First-principles data

We ran r2SCAN on a (210)-oriented surface of rock-salt CsF (Fm-3m, no. 225) (terminated by a half layer of CsF, with CsF beneath) and found that its outward displacement of the outermost Cs atoms relative to the slab centre is -0.04 angstrom and its outward displacement of the outermost F atoms relative to the slab centre is -0.17 angstrom.
When a (100)-oriented surface of FeTe2 (Pa-3, no. 205) (Te-terminated, with Fe beneath) is calculated with r2SCAN, the outward displacement of the outermost Te atoms relative to the slab centre is 0.01 angstrom.
When a (110)-oriented surface of Ba4InP4 (P4_2/nmc, no. 137) (terminated by 2 Ba, with 2 P beneath) is calculated with r2SCAN+rVV10, the outward displacement of the outermost Ba atoms relative to the slab centre is -0.05 angstrom.
We ran r2SCAN on a (001)-oriented surface of RuPdAl2 (P4/mmm, no. 123) (terminated by a half layer of Pd, with Al beneath) and found that its outward displacement of the outermost Pd atoms relative to the slab centre is -0.18 angstrom.
When a (100)-oriented surface of NaCdSb (Pnma, no. 62) (Na-terminated, with Cd beneath) is calculated with r2SCAN+rVV10, the outward displacement of the outermost Na atoms relative to the slab centre is -0.24 angstrom.
When a (001)-oriented surface of FeAl3 (P4_2/mnm, no. 136) (Al-terminated, with FeAl beneath) is calculated with r2SCAN, the outward displacement of the outermost Al atoms relative to the slab centre is -0.20 angstrom.
When the (010) surface of Sr2Au2Bi (Cmmm) (ending in half a plane of Bi over Sr) is calculated with r2SCAN+rVV10, the outward displacement of the outermost Bi atoms relative to the slab centre is -0.15 angstrom.
We ran r2SCAN on a (001)-oriented surface of Ni2SnP (Pnma, no. 62) (terminated by Ni (out of 4 Ni), with SnP, 3 Ni (out of 4 Ni) and SnP beneath) and found that its outward displacement of the outermost Ni atoms relative to the slab centre is -0.20 angstrom.
We ran r2SCAN on a (100)-oriented surface of FeB-type YPt (Pt-terminated, with Y beneath) and found that its outward displacement of the outermost Pt atoms relative to the slab centre is -0.23 angstrom.
When a (001)-oriented surface of NiRhAs (P4/nmm, no. 129) (Rh-terminated, with As beneath) is calculated with r2SCAN, the outward displacement of the outermost Rh atoms relative to the slab centre is -0.18 angstrom.
When a (102)-oriented surface of Dion–Jacobson RbNdTa2O7 (P4/mmm, no. 123) (terminated by a half layer of O, with O and O beneath) is calculated with r2SCAN, the outward displacement of the outermost O atoms relative to the slab centre is -0.45 angstrom.
We ran r2SCAN+U on the (001) surface of V3O7 (C2/c) (ending in O over O and V2O2) and found that its outward displacement of the outermost O atoms relative to the slab centre is -0.12 angstrom.
When a (11-20)-oriented surface of WO3 (R-3c, no. 167) (terminated by a half layer of W, with O beneath) is calculated with r2SCAN, the outward displacement of the outermost W atoms relative to the slab centre is -0.86 angstrom.
When a (100)-oriented surface of AuIn4S3 (Pmmn, no. 59) (AuIn4S3-terminated, with AuIn4S3 beneath) is calculated with r2SCAN+rVV10, the outward displacement of the outermost Au atoms relative to the slab centre is -0.02 angstrom, the outward displacement of the outermost In atoms relative to the slab centre is -0.08 angstrom and the outward displacement of the outermost S atoms relative to the slab centre is 0.11 angstrom.
When a (110)-oriented surface of SrCu2O4 (I4_1/a, no. 88) (terminated by a half layer of Sr, with O beneath) is calculated with r2SCAN, the outward displacement of the outermost Sr atoms relative to the slab centre is -0.16 angstrom.
When the (001) surface of Pd5SbAs (P4/mmm) (ending in half a plane of As over 2 Pd) is calculated with r2SCAN, the outward displacement of the outermost As atoms relative to the slab centre is -0.26 angstrom.
We ran r2SCAN+rVV10 on a (120)-oriented surface of Sr5In2Bi6 (Pbam, no. 55) (terminated by a half layer of Sr, with SrBi beneath) and found that its outward displacement of the outermost Sr atoms relative to the slab centre is -0.42 angstrom.
We ran r2SCAN on a (100)-oriented surface of Co2FeSi (Fm-3m, no. 225) (terminated by a half layer of FeSi, with 2 Co beneath) and found that its outward displacement of the outermost Fe atoms relative to the slab centre is -0.11 angstrom and its outward displacement of the outermost Si atoms relative to the slab centre is -0.21 angstrom.
When a (101)-oriented surface of AgCd2AlS4 (I-42m, no. 121) (terminated by a half layer of Ag, with S beneath) is calculated with r2SCAN, the outward displacement of the outermost Ag atoms relative to the slab centre is -1.01 angstrom.
We ran r2SCAN on the (103) surface of CaRh2Ge2 (I4/mmm) (ending in Rh over Ge) and found that its outward displacement of the outermost Rh atoms relative to the slab centre is -0.28 angstrom.
We ran r2SCAN+U on a (110)-oriented surface of La3CoO6 (Cmc2_1, no. 36) (O-terminated, with La, O and Co beneath) and found that its outward displacement of the outermost O atoms relative to the slab centre is -0.30 angstrom.
We ran r2SCAN on a (10-1)-oriented surface of BaNbF7 (P2_1/m, no. 11) (F-terminated, with 2 F, F, Nb, Ba and 2 F beneath) and found that its outward displacement of the outermost F atoms relative to the slab centre is -0.04 angstrom.
When a (112)-oriented surface of CaCu2F8 (I422, no. 97) (F-terminated, with 2 F beneath) is calculated with r2SCAN, the outward displacement of the outermost F atoms relative to the slab centre is -0.03 angstrom.
When a (100)-oriented surface of SnB4O7 (Pmn2_1, no. 31) (terminated by a half layer of SnO, with B beneath) is calculated with r2SCAN, the outward displacement of the outermost Sn atoms relative to the slab centre is 0.00 angstrom and the outward displacement of the outermost O atoms relative to the slab centre is 0.19 angstrom.
We ran r2SCAN on a (010)-oriented surface of BaMg2Ti2O7 (Imm2, no. 44) (terminated by a half layer of BaO, with TiO2 beneath) and found that its outward displacement of the outermost Ba atoms relative to the slab centre is -0.29 angstrom and its outward displacement of the outermost O atoms relative to the slab centre is -0.09 angstrom.
When the (001) surface of ThPS (P4/nmm) (ending in S over Th) is calculated with r2SCAN, the outward displacement of the outermost S atoms relative to the slab centre is 0.06 angstrom.
We ran r2SCAN on the (100) surface of Th2O(PO4)2 (Cmce) (ending in 2 O over Th2O5P2) and found that its outward displacement of the outermost O atoms relative to the slab centre is -0.08 angstrom.
When a (101)-oriented surface of MnAl2Te4 (I-42m, no. 121) (Te-terminated, with Al beneath) is calculated with r2SCAN+rVV10, the outward displacement of the outermost Te atoms relative to the slab centre is 0.11 angstrom.
We ran r2SCAN on the (001) surface of Ba2MgSi2O7 (C2/c) (ending in Ba over O) and found that its outward displacement of the outermost Ba atoms relative to the slab centre is -0.13 angstrom.
When a (101)-oriented surface of ThCr2Si2-type SrPd2Sb2 (terminated by a half layer of Sr, with Pd beneath) is calculated with r2SCAN, the outward displacement of the outermost Sr atoms relative to the slab centre is -0.40 angstrom.
When a (10-2)-oriented surface of CaTi2F10 (C2, no. 5) (F-terminated, with F and CaTi2F6 beneath) is calculated with r2SCAN, the outward displacement of the outermost F atoms relative to the slab centre is -0.62 angstrom.
When a (001)-oriented surface of Sc7C5 (C2/m, no. 12) (terminated by a half layer of C, with Sc beneath) is calculated with r2SCAN, the outward displacement of the outermost C atoms relative to the slab centre is -1.65 angstrom.